First-principles data

Within DD-PBE0 on HSE06 geometries, fluorine replacing oxygen neighboring tungsten replacing hafnium in HfZrO4 (space group Pc) (polar orthorhombic phase, Hf and Zr in alternate (001) planes, charge -1, spin 1, on the O site with 2 Hf and 1 Zr at a mean 2.11 Å, about C1 symmetry, nucleus: F with 1 Zr at 2.29 Å, 1 Hf at 2.30 Å, 1 W at 2.32 Å and 2 O at 2.52 to 2.58 Å, part of the defect, 2.32 Å from the atom with the most spin) is found to have an isotropic ¹⁹F hyperfine coupling constant of 40.0 MHz, a ¹⁹F dipolar hyperfine coupling T (A∥ = A_iso + 2T) of 7.35 MHz and a local spin population from Voronoi analysis of 0.044 electrons.
Fluorine replacing carbon neighboring vanadium replacing silicon in 4H-SiC (4H polytype, charge +3, spin 1/2, on the quasi-cubic site of C and the quasi-cubic site of Si, about C1 symmetry, nucleus: F with 1 Si at 1.82 Å, part of the defect, 2.82 Å from the atom with the most spin) was studied in PBEsol on HSE06 geometries (remark: rough, as it's sensitive to the k-mesh; in a test radical the isotropic part was over 25% off the all-electron value), where its isotropic ¹⁹F hyperfine coupling constant equals 90.7 MHz and its ¹⁹F dipolar hyperfine coupling T (A∥ = A_iso + 2T) equals 0.65 MHz.
Fluorine replacing oxygen neighboring hafnium replacing zirconium in monoclinic ZrO2 (charge 0, spin 1/2, on the O site with 3 Zr at a mean 2.09 Å, about C1 symmetry, nucleus: F with 1 Hf at 2.12 Å and 2 Zr at 2.23 to 2.29 Å, part of the defect, 2.23 Å from the atom with the most spin) was studied in DD-PBE0 on HSE06 geometries, where its isotropic ¹⁹F hyperfine coupling constant equals 19.4 MHz, its ¹⁹F dipolar hyperfine coupling T (A∥ = A_iso + 2T) equals 22.7 MHz and its local spin population from Voronoi analysis equals 0.045 electrons.